compound  space group  method  color coordinate L*  a* (CIELAB colour)  CIE b*  C*_ab
ScMn3Rh4  Im-3m  r²SCAN  76  6  5  8